Simulation summary

Compound  Symmetry  Theory  Lowest optical-branch frequency at the BZ center (negative for an imaginary mode) [cm-1]
Mg3Pd4In2  P-3m1  GGA-PBEsol  54.67